First-principles data

formula  system  method  remark  result
amorphous indium gallium zinc oxide with an atomic ratio of In:Ga:Zn = 2:1:3  Zn atom (bonded to 5 O; 3.73 Å from the defect) at an O vacancy holding one H (charge -1; as H on metal; the missing O was bonded to 1 In, 2 Ga and 1 Zn; nearest metals Ga at 1.3 Å, In at 1.7 Å, Zn at 2.7 Å, Ga at 3.1 Å and Zn at 3.3 Å)  r²SCAN  such values missed their lab check; a learned potential made the glass; metals trap two of the electrons, and in HSE06 such forms are almost never as stable as charge +1  quadrupole coupling C_Q of ⁶⁷Zn 14.9 MHz; field-gradient asymmetry η 0.59
amorphous indium gallium zinc oxide with an atomic ratio of In:Ga:Zn = 1:1:4  Zn atom (bonded to 4 O; 2.49 Å from the defect) at an O vacancy holding two H (charge +2; as one H on metal and a hydroxyl; the missing O was bonded to 1 Ga and 2 Zn; nearest metals Ga at 1.8 Å, Zn at 1.9 Å, Zn at 2.9 Å, Ga at 3.3 Å and Zn at 3.4 Å)  r²SCAN  such values missed their lab check; a learned potential made the glass; the sign means little, as η is near 1  quadrupole coupling C_Q of ⁶⁷Zn -12.2 MHz; field-gradient asymmetry η 0.93
InGaZnO₄ with an amorphous structure  Zn atom (bonded to 5 O; to 4 O without the defect; 2.41 Å from the defect) at interstitial H (charge -1; as a hydroxyl; nearest metals Zn at 2.2 Å, Zn at 2.4 Å, In at 2.8 Å, Ga at 2.9 Å and Zn at 3.1 Å)  HSE06 on r²SCAN geometries  such values missed their lab check; a learned potential made the glass; metals trap two of the electrons, and in HSE06 such forms are almost never as stable as charge +1; includes a lasting rearrangement of the glass  quadrupole coupling C_Q of ⁶⁷Zn 43.6 MHz
amorphous In-Ga-Zn oxide (In:Ga:Zn = 1:3:6)  Zn atom (bonded to 4 O; 3.15 Å from the defect) at an O vacancy holding one H (charge -1; as H on metal; the missing O was bonded to 1 In and 2 Zn; nearest metals Zn at 1.8 Å, In at 2.1 Å, Zn at 2.8 Å, Zn at 2.8 Å and Zn at 3.0 Å)  LAK on r²SCAN geometries  such values missed their lab check; a learned potential made the glass; it may ionize in a larger cell; metals trap two of the electrons, and in HSE06 such forms are almost never as stable as charge +1  quadrupole coupling C_Q of ⁶⁷Zn 22.5 MHz